Compound & Case & Functional & Remark & ΔE_seg from the slab center, negative if favorable [eV per Ta] \\
\hline
free-standing (100) slab of polar orthorhombic (Pca21) Hf0.5Zr0.5O2 with 6 cation layers & polar axis c, Hf and Zr in alternate planes, 1×2 cell, bare, doped with 1 Ta for Hf and 1 N for O per 51 Å² cell, dopants in the outermost cation layer at the face with the lower vacuum level before doping & r2SCAN+rVV10 & this method missed its lab check; the doped film is only metastable; the doped film is only metastable with the dopants in the middle & -0.700 \\